First-principles data

In2AlBP4 (Amm2), Pb substituting for Al, 1 in 4
functional: WC
computed gap between filled and empty levels: 0.000 eV

TbCuGe (P6₃mc)
functional: DFT (r2SCAN)
net moment: 2.01 μB per atom

HfTiCoIn (P4mm)
functional: PET-OMat-S (machine-learned potential)
elastic constant C44: 22.75 GPa
Poisson's ratio (Hill average): 0.402
longitudinal speed of sound in a polycrystal: 3.926 km/s
transverse speed of sound in a polycrystal: 1.588 km/s
elastic Debye temperature: 206.3 K

La₉In₃N₂ (P3̄m1), C_N, sublattice concentration 1/4
functional: r2SCAN+D4
substitution energy: 2.41 eV

Ga₂Al₄N₃As₃ (P3m1), neutral V_Ga (4-fold site), 36-atom supercell
functional: DFT (r2SCAN)
largest shift of a host atom: 0.398 Å

HfZrMo (I4mm), (100) surface, 5.0 Å film
functional: r2SCAN+SOC
surface energy: 1.99 J/m²

ordered Mg₀.₂₅Cd₀.₇₅Se (P4̄3m)
functional: DFT-PBEsol
hole mass (harmonic mean over directions): 0.242 m_e
shear modulus (Hill average): 15.39 GPa
Young's modulus (Hill average): 41.95 GPa
elastic constant C11: 62.98 GPa
elastic constant C12: 45.32 GPa
elastic constant C44: 22.31 GPa

ordered Cd₀.₅Zn₀.₅Se₀.₈₇₅Te₀.₁₂₅ (Pm)
functional: DFT-PBEsol
computed widest gap near the Fermi level: 0.549 eV
computed gap between filled and empty levels: 0.549 eV